{"formula": "AlCuSiSe4", "sg": "No. 82", "xc": "r²SCAN", "powder SHG coefficient [pm/V]": 20.6, "largest nonlinear optical coefficient d with fundamental and second harmonic polarised in the same direction [pm/V]": 28.2, "Miller coefficient [pm/V]": 0.118}
{"formula": "ZnSiSb2", "sg": "I-42d", "xc": "r²SCAN", "powder SHG coefficient [pm/V]": 176, "largest nonlinear optical coefficient d with fundamental and second harmonic polarised in the same direction [pm/V]": 241, "Miller coefficient [pm/V]": 0.077}
{"formula": "cristobalite-like boron phosphate", "xc": "r²SCAN", "powder SHG coefficient [pm/V]": 0.73, "largest nonlinear optical coefficient d with fundamental and second harmonic polarised in the same direction [pm/V]": 1.00, "Miller coefficient [pm/V]": 0.205}
{"formula": "magnesium zinc telluride (Mg2ZnTe3)", "sg": "No. 9", "xc": "r²SCAN", "powder SHG coefficient [pm/V]": 16.4, "largest nonlinear optical coefficient d with fundamental and second harmonic polarised in the same direction [pm/V]": 23.4, "Miller coefficient [pm/V]": 0.152}